DFT results

We ran r2SCAN+rVV10 on CsAsSe3 (#4) and found that its shear modulus is 9 GPa and its Young's modulus is 23 GPa.